## low-density amorphous InGaZnO4 (4.75 g/cm³), O atom (bonded to 1 In, 1 Ga and 1 Zn; 2.31 Å from the defect) at interstitial H (charge +1; as a hydroxyl; nearest metals Zn at 2.4 Å, Ga at 2.5 Å, Ga at 2.6 Å, In at 2.8 Å and In at 3.0 Å)
HSE06 on r²SCAN geometries results
remark: such values missed their lab check; a learned potential made the glass; includes a lasting rearrangement of the glass
oxygen-17 quadrupolar coupling C_Q: 5.92 MHz

## the reaction CH3C(O)2CHC(CH2)O* → CH3C(O)2CC(CH2)O* + H* on Rh(211)
harmonic transition-state theory on RPBE//rev-vdW-DF2 results
log10 of the forward rate coefficient in s⁻¹ at 200 °C: 6.5
log10 of the forward rate coefficient in s⁻¹ at 300 °C: 7.7
log10 of the forward rate coefficient in s⁻¹ at 400 °C: 8.6
log10 of the reverse reaction rate per site in s⁻¹ at unit coverages and 300 °C: 6.1